Calculated properties

Calculations on TaCoTi (P3m1, #156) (with the lattice vectors of TaCoMo) with RPBE yield a D(E) averaged from about 0.2 eV below to about 0.2 eV above E$_F$ of 1.420 states/eV per atom, a ⟨v$_F$⟩ of 2.301 10⁵ m/s, a degree of spin polarisation around E$_F$ of 24.69 % and a maximum spin magnetic moment on a single atom of 0.916 Bohr magnetons.

With GGA-PBE, we obtain for HfNi$_5$ (F$\bar{4}$3m, #216) (under 10 GPa) a D(E) averaged from about 0.2 eV below to about 0.2 eV above E$_F$ of 1.077 states/eV per atom, a degree of spin polarisation around E$_F$ of -9.78 % and a maximum spin magnetic moment on a single atom of 0.127 Bohr magnetons.